DFT results

zircon-type ZrSiO4, V_Si, charge 0, spin 1, about C1 symmetry, nucleus: O with 1 O at 1.20 Å, part of the defect and with the most spin | DD-PBE0 on HSE06 geometries (remark: a lower, rearranged state exists; the state is in doubt) | isotropic hyperfine parameter a for ¹⁷O: -44.5 MHz | anisotropic part b of the ¹⁷O hyperfine interaction (A∥ = a_iso + 2b): 50.3 MHz | ¹⁷O CQ: -8.41 MHz | N↑ − N↓ in the atom's Voronoi cell: 1.058 electrons
reaction Si3H8* → SiH3SiH2SiH2* + H* on Si-terminated NbSi2(10-12) precovered with 3.9 N(CH3)2 per nm², slab cell with a surface area of 1.53 nm² | rev-vdW-DF2 (remark: this method missed its lab check on clean surfaces' barriers; the surface itself rearranges; the layer rearranges into a higher form than its reference, and a lower one may exist; it binds differently on the clean surface) | ΔΔE_TS (covered − clean, each vs. gas phase): 1.08 eV
monoclinic HfO2(-111) hydroxylated to 2.3 bridged and 2.3 terminal OH groups/nm², surface Hf atom (bonded to 6 O, and to O of the adsorbate; 1.5 Å below the adsorbate-free surface's top heavy atom) beside the adsorbed product of the step O-ZnEt* + H2O → O-Zn(OH)* + C2H6 (earlier: ZnEt2 binds at O-H and loses Et as C2H6), 0.76 nm⁻² coverage | r²SCAN ΔSCF on r²SCAN+rVV10 geometries (remark: its lab check passed, but had no case like this; its calibration, in a metal, may not carry over; the product may have lower forms; less sure for a transition metal in a compound) | Hf 4f7/2 binding energy (referenced to the vacuum level of the adsorbate-free surface, calibrated to one measured line): 21.46 eV
Si, Au_Si–Li_i, charge -1, spin 1/2, about C1 symmetry, nucleus: Li with 1 Au at 2.44 Å and 9 Si at 2.47 to 2.78 Å, part of the defect, 2.71 Å from the atom with the most spin | PBEsol on HSE06 geometries | isotropic hyperfine constant a(⁷Li): -0.48 MHz | axial component b of the ⁷Li hyperfine tensor (A∥ = A_iso + 2b): 0.39 MHz | quadrupole coupling constant χ(⁷Li): 0.13 MHz | N↑ − N↓ in the atom's Voronoi cell: 0.016 electrons
10-cation-layer rutile (P42/mnm) TiO2(001) slab in vacuum, 2×2 surface cell of 84 Å², each face with 2 units of 3 O exchanged for 2 N | LDA on r²SCAN+rVV10 geometries (remark: not checked against measurements) | surface formation energy (mean of both faces, relative to the crystal and free NH3 and H2O at 0 K): 3.38 J/m² | oxygen-to-nitrogen exchange reaction energy of the bare film with NH3, evolving H2O, per 3 O replaced by 2 N (negative when favoured): 4.706 eV | absolute vacuum-level difference between the two surfaces: 0.39 eV
BN [F-43m], Zn on B's site, charge +1, spin 1, about C3v symmetry, nucleus: Zn with 4 N at 1.79 to 1.83 Å, part of the defect, 1.83 Å from the atom with the most spin | DD-PBE0 on HSE06 geometries | ⁶⁷Zn quadrupolar coupling constant CQ: -45.4 MHz | N↑ − N↓ in the atom's Voronoi cell: 0.142 electrons
amorphous oxide with a metal composition of In:Ga:Zn = 1:4:1, O atom (bonded to 1 In and 2 Ga; 3.73 Å from the defect) at interstitial H (charge +1; as a hydroxyl; nearest metals Ga at 2.4 Å, Ga at 2.6 Å, In at 2.6 Å, Zn at 2.8 Å and In at 3.3 Å) | LAK on r²SCAN geometries (remark: such values missed their lab check; a learned potential made the glass; includes a lasting rearrangement of the glass) | electric quadrupole coupling constant C_Q of the O-17 nucleus: 5.34 MHz
Al(CH3CH(CH2)CH3)3F* → Al(CH3CH(CH2)CH3)2F* + CH3CH(CH2)CH3* on the Al/Ru-terminated RuAl(110) surface | rev-vdW-DF2 (remark: this method puts whole depositions too far uphill) | reaction energy with each species adsorbed separately: -1.18 eV